First-principles data

Compound & Space group & Case & Method & Remark & Direct nonradiative multiphonon electron capture cross section at T = 300 K, initial charge state -2 [cm²] \\
\hline
monoclinic hafnium oxide & P2$_{1}$/c & $\mathrm{B_{i}}$ center, total magnetic moment 1 μB for q = -2 and 0 μB for q = -3, metastable configuration at q = -3 & HISS + one-dimensional multiphonon theory with HSE06 coupling & one charge is never the lowest (negative U); such values missed their lab check badly, and real capture can be far faster & 7.2e-19 \\